{"formula": "ordered Zr₂AuZn₀.₇₅Hg₀.₂₅", "sg": "Immm", "xc": "DFT-PBEsol", "mean separation ⟨d⟩ between mercury and its 12 closest neighbors [Å]": 3.008}
{"formula": "Hf₃CdHg₂Ga₆", "sg": "C2/m", "xc": "DFT-r2SCAN", "mean separation ⟨d⟩ between mercury and its 12 closest neighbors [Å]": 2.948, "mean separation ⟨d⟩ between cadmium and its 12 closest neighbors [Å]": 2.940}